DFT results

r2SCAN meta-GGA run on substitutional H on an O site (H_O) in amorphous InGaZnO4 quenched at 270 K/ps, charge -1, with H bonded to Zn at 1.66 Å, Ga at 1.72 Å, and 2.44 Å from the nearest O (remark: a learned potential made the glass; this method's wavenumbers just missed their lab check) finished: harmonic ν_max of H = 1726 cm^-1, H Bader charge = -0.45 e